beta-Si3N4 [P63/m], Er on Si's site, charge -1 | r2SCAN | on-site force constant of Er (softest direction): 22.4 eV/Å² | on-site force constant of Er (intermediate direction): 27.3 eV/Å² | on-site force constant of Er (stiffest direction): 33.7 eV/Å²
monoclinic Ga<sub>2</sub>O<sub>3</sub>, erbium at the gallium position, octahedral Ga site, neutral | HSE06 | on-site force constant of Er (softest direction): 14.9 eV/Å² | on-site force constant of Er (intermediate direction): 20.8 eV/Å² | on-site force constant of Er (stiffest direction): 24.0 eV/Å²
zinc-blende GeSi [F-43m], Er on Si's site, ordered model, charge +1, Er relaxed off the site | HSE06 (remark: rough, as its electronic state depends on the k-points) | on-site force constant of Er (softest direction): 4.6 eV/Å² | on-site force constant of Er (intermediate direction): 7.1 eV/Å² | on-site force constant of Er (stiffest direction): 14.0 eV/Å²
ZnInGaO<sub>4</sub> [R3m], erbium at the gallium position, ordered model, neutral | HSE06 | on-site force constant of Er (softest direction): 19.5 eV/Å² | on-site force constant of Er (intermediate direction): 24.0 eV/Å² | on-site force constant of Er (stiffest direction): 24.0 eV/Å²
beta-SiC, erbium at the carbon position, charge +3, Er relaxed off the site, like an interstitial beside a vacancy | PBEsol (remark: from a small supercell, whose images affect the defect strongly) | on-site force constant of Er (softest direction): 6.8 eV/Å² | on-site force constant of Er (intermediate direction): 17.1 eV/Å² | on-site force constant of Er (stiffest direction): 29.7 eV/Å²
wurtzite GaN [P63mc], Er on Ga's site, neutral | HSE06 (remark: from a small supercell, whose images affect the defect strongly) | on-site force constant of Er (softest direction): 19.8 eV/Å² | on-site force constant of Er (intermediate direction): 23.7 eV/Å² | on-site force constant of Er (stiffest direction): 23.7 eV/Å²
rutile SnO<sub>2</sub>, erbium at the tin position, charge -1 | PBEsol | on-site force constant of Er (softest direction): 11.4 eV/Å² | on-site force constant of Er (intermediate direction): 18.2 eV/Å² | on-site force constant of Er (stiffest direction): 22.3 eV/Å²